Computed values

Calculations on gaseous Ga(acac)3 (name: tris(acetylacetonato)gallium) with binary-encounter-Bethe (BEB) theory on Hartree-Fock orbitals with an ωB97M-V threshold (remark: not checked against measurements) yield an electron-impact total ionization cross section (TICS) at 10 eV of 1.07 Å², an electron-impact total ionization cross section (TICS) at 12 eV of 2.34 Å², an electron-impact total ionization cross section (TICS) at 15 eV of 5.10 Å², an electron-impact total ionization cross section (TICS) at 20 eV of 13.5 Å², an electron-impact total ionization cross section (TICS) at 30 eV of 27.4 Å² and an electron-impact total ionization cross section (TICS) at 50 eV of 40.4 Å².

With r2SCAN+rVV10, we obtain for a C atom (bonded to 2 H, O and C) of intact adsorbed EtOH on bare Ir(111) surface (at a coverage of 0.98/nm²) a minimum bond distance r$_{min}$(C–H) of 1.09 Å, a maximum bond distance r$_{max}$(C–H) of 1.10 Å, a r(C-O) of 1.46 Å, a bond distance R(C–C) of 1.50 Å and a height above the topmost non-hydrogen atom of the adsorbate-free surface of 3.1 Å.

Calculations on the point defect $\mathrm{C_{B}}$ in cubic BN (defect charge -1, C relaxes away from the ideal site) with r²SCAN yield a distance r(C–N) to the 4th nearest N (counting atoms neighbouring C or its site before relaxation) of 2.37 Å and a k$_{stretch}$(C–N) for the 4th closest N to C among those adjacent to it or to its initial site of 1.3 eV/Å².

With HSE06-D3(BJ)//r2SCAN+rVV10, we obtain for the reaction O-H* + Ru(dmbd)(CO)3 → O-Ru(CO)3(dmbd·H)* (Ru(dmbd)(CO)3 = tricarbonyl(2,3-dimethylbutadiene)ruthenium) on Mo native oxide, modeled as a-MoO$_{3}$ with 4.1 OH/nm² (in-plane cell area 1.46 nm²) (remark: r2SCAN+rVV10 missed its lab check on barriers; a lower path may exist; a structure isn't fully relaxed; its electronic state is in doubt; one patch of a glass that a learned potential made; the path was followed in a higher electronic state) an E$_{TS}$ relative to the separated reactants of -0.27 eV.

With r²SCAN, we obtain for interstitial F in amorphous In-Ga-Zn oxide (In:Ga:Zn = 5:1:3) (at a site where it rests at charge -1 as a fluoride ion, with F bonded to In at 2.16 Å, In at 2.16 Å, In at 2.40 Å, Fermi level at the conduction band minimum, against ½F2) (remark: a learned potential made the glass; not checked against measurements; one site in one model; includes a lasting rearrangement of the glass) a formation energy at charge -1 of -2.65 eV.

Calculations on adsorbed atomic S on the (111) surface of Cu (Fm-3m) (unreconstructed, with the B step (close-packed, with a triangular microfacet), on the vicinal (332) surface with terraces 11.7 Å wide, one S per 7.6 Å of step, with S in the terrace's middle, in an hcp hollow, bonded to 3 Cu of the terrace) with r2SCAN+rVV10 on rescaled PBEsol geometries (remark: not checked against measurements) yield an energy relative to the most stable terrace site of 0.03 eV.

Calculations on an SnS-type monolayer of GeS (at +1% biaxial strain, uniform polarization reversal at fixed lattice) with LDA (remark: not checked against measurements) yield a FE switching barrier height of 86.95 meV per 4-atom cell.

With r²SCAN, we obtain for an O atom (bonded to 3 In and 1 Ga; 2.61 Å from the defect) at an O vacancy (charge 0; the missing O was bonded to 3 In; nearest metals In at 1.8 Å, In at 2.0 Å, In at 2.6 Å, Ga at 3.4 Å and Ga at 4.0 Å) in amorphous indium gallium zinc oxide with an atomic ratio of In:Ga:Zn = 1:2:1 (remark: not checked against measurements; a learned potential made the glass; includes a lasting rearrangement of the glass; with the core hole its sign may differ) an initial-state chemical shift of the O 1s binding energy from its mean in the defect-free film of 0.27 eV and an initial-state chemical shift of the O 1s XPS binding energy from the same atom's defect-free value of 0.35 eV.

Calculations on Nb-doped 2H-WS$_{2}$ (P63/mmc) with 4.17% of W sites substituted (7.7×10²⁰ cm⁻³) (bulk layered host at its undoped r2SCAN+rVV10 lattice constants, regularly spaced neutral dopants, without spin-orbit effects) with LAK on r2SCAN+rVV10 geometries (remark: not checked against measurements) yield a no. of itinerant holes per dopant atom of 1.

Calculations on the gas-phase dissociative electron attachment e⁻ + Ni(CO)3(NMe3) → Ni(CO)2(NMe3)⁻ + CO with PBE0-D3(BJ)//ωB97X-D3(BJ) (remark: not checked against measurements; the double hybrid and the other functionals disagree) yield a thermochemical threshold at 0 K of 1.11 eV.

With ωB97M-V//ωB97X-D3(BJ), we obtain for the reactant complex of the gas-phase reaction HN(CH3)2 + Si(OH)(OSiH3)3 → H2O + Si(OSiH3)3(N(CH3)2) (singlet; second reactant: a molecular model of a lone silanol; surface modeled: silica) (remark: not checked against measurements) a relative enthalpy at 298 K (vs. separated reactants) of -29.5 kJ/mol.

Calculations on the reaction Ru(EtCp)2 → C14H17Ru* + H* (by C-H scission; Ru(EtCp)2 = bis(ethylcyclopentadienyl)ruthenium) at a full inhibitor layer of acetylacetone (enol) (bound by Hacac → C5H7O2* + ½ H2; 3.3 per nm²), less one molecule per cell, on pristine Mo(110) (10 Pa gas pressure, 1.54 nm² cell) with transition-state theory on optB88-vdW//r2SCAN+rVV10 (remark: not checked against measurements; an unconfirmed saddle; assumes that the H is carried off; with estimated vibrations) yield a log10(net TOF / s⁻¹) at 150 °C, without competing reactions of -7.7, a log10(net TOF / s⁻¹) at 250 °C, without competing reactions of -6.5 and a log10(net TOF / s⁻¹) at 350 °C, without competing reactions of -5.7.

With r2SCAN+rVV10//rev-vdW-DF2, we obtain for the reaction AlH(CH3)2* + RhCl(PF3)2* → AlH(CH3)2Cl* + Rh(PF3)2* on Al/Rh-terminated RhAl(110) (remark: the same calculation in rev-vdW-DF2 missed its lab check; a bond is so stretched that an adsorbate may be little more than its pieces; the barrier may be far too high, as the path may not begin at the reactant's lowest pose; only an estimate, as no saddle converged) an activation barrier with respect to the separately adsorbed reactants of 1.55 eV.

Calculations on a surface Ga atom (bonded to 3 O, and to Cl of the adsorbate; 1.1 Å below the adsorbate-free surface's top heavy atom) beside reacted Si2Cl6 (split into Cl5Si2 (on O and Zn) and Cl (on Ga)) on clean a-InGaZnO$_{4}$ slab (at a coverage of 0.86/nm²) with PBEsol ΔSCF on r2SCAN+rVV10 geometries (remark: its lab check passed, but had no case like this; one small patch, and a learned potential made the glass; other products may be lower) yield a Ga 2p3/2 BE shift from the substrate signal of 0.72 eV.

Calculations on H interstitial in amorphous In-Ga-Zn-O (In:Ga:Zn = 3:2:1) (defect charge -1, OH group bound through O to Zn, Ga and In at 2.06, 2.11 and 2.49 Å, respectively, next-nearest O at 1.96 Å from H) with r²SCAN (remark: a learned potential made the glass; this method's wavenumbers just missed their lab check) yield an O-H stretching mode frequency (harmonic) of 3608 cm⁻¹, an O–H bond distance of 0.970 Å and a net Bader charge of H of 0.57 e.

Calculations on In-doped ZnO (P63mc, 6.25% of Zn sites substituted, 2.6×10²¹ cm⁻³) (neutral dopants in a periodic supercell, undoped r2SCAN lattice parameters, without SOC) with TASK on r2SCAN geometries (remark: not checked against measurements; the Fermi level is uncertain) yield an E$_{F}$ − E$_{C}$ of 1.640 eV.

With r2SCAN+rVV10, we obtain for one NO molecule in glassy SiO$_{2}$ (at the bottleneck of one simulation cell, in a ring of 9 Si and 9 O, centered 2.25 Å from the nearest atom of the unperturbed glass, shortest O–O contact 2.51 Å) (remark: a learned potential made the glass; the search can miss sites where the gas takes an electron or reacts) a length of the jump through the saddle point of 6.1 Å, a maximum net displacement of a glass atom in the jump over the barrier of 0.3 Å, an E$_{TS}$ − E(shallower site) for that single hop at coarser settings of 0.79 eV and a hopping barrier for that one jump from its deeper minimum, using coarser settings of 0.99 eV.

With PBE0-D3(BJ)//ωB97X-D3(BJ), we obtain for electron-impact cracking of SeO$_{2}$(OH) gas to SeO(OH)⁺ + O + 2e⁻ (remark: not checked against measurements) a thermochemical threshold at 0 K of 11.65 eV.

Calculations on gaseous PbMe2 (name: dimethyllead) with binary-encounter-Bethe (BEB) theory on Hartree-Fock orbitals with an ωB97M-V threshold (remark: not checked against measurements; too low, as an outer core shell is left out) yield an electron-impact total ionization cross section (TICS) at 8 eV of 0.00240 Å², an electron-impact total ionization cross section (TICS) at 10 eV of 0.710 Å², an electron-impact total ionization cross section (TICS) at 12 eV of 1.64 Å², an electron-impact total ionization cross section (TICS) at 15 eV of 2.89 Å², an electron-impact total ionization cross section (TICS) at 20 eV of 5.51 Å² and an electron-impact total ionization cross section (TICS) at 30 eV of 8.72 Å².

With r2SCAN on r2SCAN+rVV10 geometries, we obtain for Sc in place of Al paired with O in place of N at the 180° domain wall on (10-10) in wurtzite AlN (the zigzag inversion boundary IDB*, charge +1, defect at (0.333, 0.667, 0) and (-0.333, 0.333, 0) of the non-polar parent's cell, one defect per 93 Å² of wall, wall moving held flat) (remark: not checked against measurements) a DW migration barrier, defect-free, same wall area of 3.110 eV.

Calculations on *SiCl$_{2}$F$_{2}$ → *SiCl$_{2}$F + *F on Mo$_{3}$Si(110) (Si-terminated) with RPBE//rev-vdW-DF2 (remark: DFT didn't follow the whole path; the reactant is unbound in this method, so this means little) yield a transition-state energy relative to the adsorbed reactant of 0.65 eV.

Calculations on the gas-phase reaction Rh2Cl2(PF3)4 → Rh2Cl2(PF3)3 + PF3 with a collision-limit estimate on CCSD(T)//PBE0-D3(BJ) with Lindemann falloff (remark: not checked against measurements) yield a log10 of the upper limit to the rate constant in s⁻¹ at 300 °C in 100 Pa of N$_{2}$ of -0.6.

Calculations on diethyl disulfide adsorbed on pristine Ru(0001) (in-plane cell area 1.01 nm²) with transition-state theory on r2SCAN+rVV10 yield an Arrhenius activation energy of molecular desorption at 250 °C of 0.84 eV, a base-10 logarithm of the Arrhenius A factor for non-dissociative desorption in s⁻¹ at 250 °C of 16.7, a log10 k$_{des}$ (k$_{des}$ in s⁻¹) for desorption of the intact molecule at 150 °C of 6.7, a log10 k$_{des}$ (k$_{des}$ in s⁻¹) for desorption of the intact molecule at 250 °C of 8.6, a log10 k$_{des}$ (k$_{des}$ in s⁻¹) for desorption of the intact molecule at 350 °C of 9.9 and a log10 k$_{des}$ (k$_{des}$ in s⁻¹) for desorption of the intact molecule at 450 °C of 10.8.

Calculations on aluminum-doped tetragonal Hf$_{0.5}$Zr$_{0.5}$O$_{2}$ (space group P42/nmc) with Al on 6.25% of its cation sites and compensating vacancies on 1.56% of its O sites (coherent with the (111) plane of the polar phase at +1% biaxial strain, in its own most stable orientation, one SQS supercell (Hf$_{15}$Zr$_{15}$Al$_{2}$O$_{63}$)) with r2SCAN+rVV10 (remark: this method missed its lab check; the tetragonal cell is distorted, and is tetragonal only on average) yield a mean static dielectric constant at fixed strain of 41.4, a clamped out-of-plane static dielectric constant, with the fourfold axis tilted about 55° from the normal of 41.9, a lowest eigenvalue of the clamped static dielectric tensor of 18.6, an intermediate principal clamped static permittivity ε^S of 49.6 and a largest principal static dielectric constant at fixed strain of 56.0.